[MACE-MPA-0 (machine-learned potential)] Pb7S2Se2Te3 (P-1, No. 2): mean atomic volume = 31.6 Å³/atom
[DFT-r2SCAN] Mg2BaP2 (I4/mmm, No. 139), Se incorporated on the P sublattice (Se_P), on 1 of 18 sublattice sites: computed largest E_g near the Fermi energy = 1.102 eV, computed HOMO-LUMO gap = 0.000 eV
[r2SCAN+rVV10] TaFeSr2O6 (P21/c, No. 14), (0 1 0) facet, t_film = 8.4 Å (remark: not the ground state): CBM depth below vacuum = 4.36 eV
[PBEsol+DMFT] AlMnLa3S7 (P63, No. 173), Ga incorporated on the Mn sublattice (Ga_Mn), on 1 of 4 sublattice sites (remark: not the ground state): largest lasting magnetic moment of any d shell in the paramagnetic regime = 4.684 μ_B, largest equal-time local magnetic moment of any d shell = 4.719 μ_B
[r2SCAN-L] Pt3Se4Te2 (R3, No. 146), S incorporated on the Te sublattice (S_Te) (site 2 of 2), on 1 of 8 sublattice sites (remark: doubtful: it includes the strain energy of another functional's geometry): substitution energy = -0.04 eV
[DFT-HSE06] Mg2AgGaSe4 (I-42m): mean atomic volume = 25.8 Å³/atom
[DFT-HSE06] CdZn2MgSSeTe2 (P1, No. 1): mean interatomic distance between magnesium and its 4 nearest neighbouring atoms = 2.638 Å
[DFT-r2SCAN] TlPbRbBr6 (P312, No. 149), (11-20) facet, t_film = 7.5 Å: ⟨d_NN⟩ = 2.767 Å, slab thickness between the outermost nuclei = 6.820 Å, shortest interatomic distance d_min = 2.566 Å
[DFT-PBEsol] MoAs2 (C2/m), (010) surface, 8.2 Å film: E_vac − E_F = 4.67 eV
[HSE12+SOC] laurionite-type SrHOI, (0 1 0) facet, t_film = 10.5 Å (remark: doubtful: it includes the strain energy of another functional's geometry): surface energy γ = 0.43 J m-2
[DFT-PBEsol] UReB4 (Cmmm), (010) surface, 13.9 Å film: DOS near E_F (about ±0.2 eV) = 0.694 states/eV per atom
[DFT-PBEsol] Pd5Pt2Fe2 (C2/m, No. 12), (1 0 0) facet, t_film = 8.2 Å: magnetic moment = 0.99 Bohr magnetons per atom
[DFT-r2SCAN] Sc3Y2 (I4/mmm, No. 139), (1 1 0) facet, t_film = 4.8 Å: E_vac − E_F = 2.72 eV
[mBEEF] HgMgS2 (Cm, No. 8): computed band-gap energy = 1.67 eV
[SevenNet-0+D3(BJ) (machine-learned potential)] K4OBr2 (I4/mmm), neutral O vacancy, 35-atom cell, from the pure elements: formation enthalpy = 3.18 eV
[DFT (LDA)] Ir3Fe13 (P4/mmm, No. 123): magnetic moment = 2.19 Bohr magnetons per atom
[DFT-r2SCAN] Al2Sc2La (P4/mbm, No. 127): DOS near E_F (about ±0.2 eV) = 0.834 states/eV per atom
[DFT-r2SCAN] geikielite (MgTiO3) (R-3), Cr substituting for Mg, 1 in 14 (remark: doubtful): substitution energy = 2.52 eV
[SevenNet-l3i5 (machine-learned potential)] ZnRh3Nb2 (P4/mmm, No. 123): C44 = 64.03 GPa, Poisson's ratio ν_H in the Hill approximation = 0.383, longitudinal wave velocity of the polycrystalline aggregate = 4.942 km/s, transverse wave speed c_T in a polycrystalline solid = 2.150 km/s, Debye temperature (elastic) = 290.0 K
[r2SCAN-L] K4IBrCl2F4 (Amm2): computed band-gap energy = 2.24 eV
[HSEsol] Ti6CoGa2 (P-62m), neutral H interstitial, 27-atom cell: DOS near E_F (about ±0.4 eV) = 0.750 states/eV per atom
[DFT-PBEsol] Fr2AsOF5 (I4mm, No. 107), (1 0 0) facet, t_film = 6.4 Å: surface energy γ = 0.12 J m-2
[DFT-r2SCAN] MnCaSb2 (P4/nmm, No. 129), neutral Sb monovacancy (V_Sb) (8-fold site), supercell of 32 atoms (remark: not the ground state): DOS near E_F (about ±0.4 eV) = 0.518 states/eV per atom, spin polarisation in the vicinity of the Fermi level = -20.48 %, net spin magnetization integrated over the cell = 36.73 μ_B, largest on-site spin moment = 4.397 μ_B
[r2SCAN+rVV10] SnGe6Si (I-4, No. 82), Pb incorporated on the Ge sublattice (Pb_Ge) (site 2 of 3), on 1 of 24 sublattice sites: substitution energy = 0.91 eV